Calculated properties

Task: estimate the HSE06 result for HgScO2F in Pmmm (remark: without LO-TO splitting).
Answer: highest optical phonon frequency at Γ 765 cm-1

Q: What does r2SCAN+rVV10 give for rhombohedral La<sub>2</sub>Ga<sub>2</sub>P (lanthanum gallium phosphide) in R-3m?
A: The net spin moment is 0.00 μB per atom.

Q: What does r2SCAN+rVV10 give for tetragonal BaPb<sub>3</sub>S<sub>4</sub> (barium lead sulfide) in I4/mmm?
A: The DOS effective mass of electrons m<sub>de</sub> is 0.40 mₑ, the minimum directional electron effective mass is 0.16 mₑ, the electron effective mass in the heaviest direction is 0.77 mₑ, the CB to CB+1 separation ΔE at the CBM k-point is 0.19 eV, the DOS effective mass m<sub>d</sub>* for holes is 0.30 mₑ and the minimum eigenvalue of the hole effective-mass tensor is 0.20 mₑ.

Task: estimate the r2SCAN+rVV10 result for tetragonal CdMoTeO<sub>6</sub> in P-42<sub>1</sub>m.
Answer: theoretical direct gap E<sub>g</sub>^dir 3.54 eV
Measurements on it find a band gap of 3.59 eV (tetragonal).

Q: What does HSE06 give for orthorhombic KBeAs (potassium beryllium arsenide) in Cmcm?
A: The theoretical VBM–CBM gap is 1.88 eV.

Q: What does PBEsol, Reuss's bound at 300 K give for orthorhombic La<sub>2</sub>Rh<sub>3</sub>Si<sub>5</sub> (lanthanum rhodium silicide) in Ibam?
A: The B<sub>R</sub> (300 K, PBEsol) is 142.2 GPa.

Task: estimate the linear response in PBEsol result for Th3ScPb3Bi in R3m.
Answer: electron-phonon coupling strength 0.13

Task: estimate the r2SCAN with independent particles and HSE06's gap, at long wavelengths result for tetragonal Sr<sub>2</sub>H<sub>2</sub>ICl in P4mm (gap: HSE06, wavelength: 1064, thickness: 500).
Answer: long-wavelength refractive index (IPA) 1.90 and long-wavelength birefringence in the independent-particle approximation 0.001

Task: estimate the vdW-DF3-opt2 result for tetragonal Li<sub>3</sub>Ag<sub>2</sub>H<sub>3</sub> (lithium silver hydride) in I4/mmm.
Answer: crystallographic density D<sub>x</sub> 4.76 g/cc and D(E<sub>F</sub>) 0.086 per eV per atom

Task: estimate the r2SCAN result for MgHgIn in Pnma.
Answer: atomic volume 23.1 A^3/atom

Task: estimate the PBEsol result for monoclinic NaLuHg<sub>2</sub>O<sub>4</sub> (sodium lutetium mercury oxide) in C2/m.
Answer: phonon frequency ω of the strongest Raman-active mode with ω > 50 cm⁻¹ 689 cm-1, differential Raman cross-section per unit volume of the most intense peak above 50 cm⁻¹ 2135.6 10⁻⁹ per cm and steradian, total Raman scattering efficiency above 50 cm⁻¹ (excluding LO modes) 3130.5 10⁻⁹ per cm and steradian, integrated intensity of the dominant Raman line normalised to the sum over all lines above 50 cm⁻¹ (LO lines excluded) 68 % and frequency of the highest optical mode at q = 0 neglecting LO–TO splitting 689 cm-1

Q: What does PBEsol give for tetragonal Pt<sub>5</sub>SnP (platinum tin phosphide) in P4/mmm?
A: The superconducting coherence length in the clean limit is 1518 nm, the twice the first moment of the Eliashberg function α²F(ω) is 81 meV², the intrinsic London penetration depth is 59 nm and the logarithmically averaged phonon energy ħω_log is 7.9 meV.

Q: What does r2SCAN give for protoenstatite (MgSiO<sub>3</sub>)?
A: The formation energy from the elements is -3.06 eV per atom.
Experiment gives it a formation enthalpy of -3086.2 kJ/mol for Mg2Si2O6 (protoenstatite, 298 K).

Task: estimate the r2SCAN+rVV10 result for orthorhombic KAuSe (potassium gold selenide) in Cmcm.
Answer: crystallographic density D<sub>x</sub> 6.11 g/cc, energy relative to competing phases -23 meV/atom and E<sub>coh</sub> 3.28 eV per atom

Task: estimate the r2SCAN result for cubic HgAl<sub>2</sub>O<sub>4</sub> (mercury aluminum oxide) in Fd-3m.
Answer: atomic volume 10.8 A^3/atom

Task: estimate the vdW-DF-cx result for trigonal RaPb<sub>2</sub>Cl<sub>6</sub> (radium lead chloride) in P321.
Answer: formation energy from the elements -1.75 eV per atom

Task: estimate the r2SCAN+rVV10 result for tetragonal NaInSnTe<sub>4</sub> (sodium indium tin telluride) in I-4.
Answer: crystallographic density D<sub>x</sub> 4.77 g/cc, energy relative to competing phases 46 meV/atom and E<sub>coh</sub> 2.92 eV per atom

Q: What does r2SCAN+rVV10 give for Cr3Si-type Ta<sub>3</sub>Si?
A: The net spin moment is 0.00 μB per atom.

Q: What does r2SCAN give for hexagonal Tl<sub>3</sub>TaO<sub>4</sub> (thallium tantalum oxide) in P6<sub>3</sub>/m?
A: The crystallographic density D<sub>x</sub> is 7.21 g/cc and the E<sub>coh</sub> is 5.00 eV per atom.

Task: estimate the r2SCAN result for trigonal TiTeSe in P-3m1.
Answer: crystallographic density D<sub>x</sub> 5.47 g/cc, energy relative to competing phases 24 meV/atom, E<sub>coh</sub> 4.21 eV per atom and D(E<sub>F</sub>) 0.35 per eV per atom
Experiment gives TiTeSe (CdI2 type, P-3m1) a density of 5.79 g/cm³ (X-ray diffraction).

Task: estimate the r2SCAN, from the optical spectrum result for orthorhombic LiHg<sub>2</sub>In<sub>2</sub> intermetallic in Immm.
Answer: plasma frequency of the conduction electrons 7.64 eV

Task: estimate the r2SCAN, from the optical spectrum result for ScCu2Si2 in I4/mmm.
Answer: plasma frequency of the conduction electrons 4.53 eV

Q: What does r2SCAN+rVV10 give for orthorhombic RbGaBr<sub>4</sub> (rubidium gallium bromide) in Pnma?
A: The crystallographic density D<sub>x</sub> is 3.77 g/cc, the energy relative to competing phases is 11 meV/atom and the E<sub>coh</sub> is 2.99 eV per atom.

Q: What does r2SCAN+rVV10 give for tetragonal BaAgSF in P4/nmm?
A: The crystallographic density D<sub>x</sub> is 5.95 g/cc, the energy relative to competing phases is -53 meV/atom and the E<sub>coh</sub> is 4.64 eV per atom.

Task: estimate the the Bethe-Salpeter equation (on r2SCAN's bands, from HSE06's gap) result for triclinic SrTiCl<sub>6</sub> (strontium titanium chloride) in P1 (gap: HSE06).
Answer: excitation energy of the lowest bright exciton (using the HSE06 band gap) 2.21 eV

Q: What does rev-vdW-DF2 give for rhombohedral BiMgI<sub>2</sub> (bismuth magnesium iodide) in R-3m?
A: The crystallographic density D<sub>x</sub> is 5.59 g/cc and the energy relative to competing phases is 39 meV/atom.

Q: What does BEEF-vdW give for monoclinic Sr<sub>2</sub>ZnMoN<sub>4</sub> (strontium zinc molybdenum nitride) in P2<sub>1</sub>/m?
A: The formation energy from the elements is -0.73 eV per atom.

Q: What does r2SCAN give for orthorhombic LuMgInGa intermetallic in Pmmm?
A: The ρ<sub>ph</sub>(300 K) along the best-conducting direction (r2SCAN) is 9.42 μΩ-cm, the resistivity anisotropy ρ<sub>max</sub>/ρ<sub>min</sub> (r2SCAN) is 1.14, the phonon-limited resistivity at 77 K from the Ziman formula (r2SCAN) is 1.94 μΩ-cm, the temperature coefficient of the phonon-limited resistivity at 300 K in r2SCAN is 0.35 % per K, the Drude relaxation time at 300 K (r2SCAN) is 15.3 fs and the intraband plasma energy at the r2SCAN level is 5.61 eV.

Task: estimate the r2SCAN result for Nb2CuBe3 in R-3m.
Answer: formation energy from the elements -0.17 eV per atom

Task: estimate the PBEsol, quasi-harmonic to first order result for alpha-Ti<sub>2</sub>Be<sub>17</sub>.
Answer: mean linear CTE (300–1000 K, PBEsol) 13.3 ×10⁻⁶ K⁻¹, PBEsol coefficient of linear thermal expansion (CLTE) at 300 K, averaged over the three axes 9.9 ×10⁻⁶ K⁻¹, mode-averaged Grüneisen parameter at 300 K calculated with the PBEsol functional 1.20 and α<sub>V</sub> B<sub>T</sub> (300 K, PBEsol) 3.68 MPa/K

Q: What does r2SCAN give for Sr2CaMgSn2 in P-4m2?
A: The formation energy from the elements is -0.71 eV per atom.

Task: estimate the r2SCAN+D4 result for 1T-Sc2CCl2 in P-3m1.
Answer: atomic volume 18.2 A^3/atom